Simulation summary

CuAu-ordered CuGaS2 (P-4m2), on the lattice of CuAlS2 by HSE06 → calculated min. direct gap 1.846 eV; vs observed: unstrained CuGaS2 (chalcopyrite, I-42d): band gap 2.4 eV (300 K)
Pb5ZnS6 (P-3m1), on the lattice of Pb5CdS6 by HSE12 → calculated min. direct gap 1.115 eV
BeCdHgS3 (Cm) by r²SCAN → calculated min. direct gap 1.489 eV
CsPtO6I (P312) by DD-RSH-CAM → calculated min. direct gap 5.803 eV
Ca3GeO5 (P-43m) by BLYP → calculated min. direct gap 2.631 eV
YCuOS (P4/nmm), at 5 gigapascals by HSE06 → calculated min. direct gap 2.968 eV
BaCaSn3O8 (Cm) by B3LYP → calculated min. direct gap 4.596 eV
RbAgPo (P4/nmm) by HSE06 → calculated min. direct gap 0.808 eV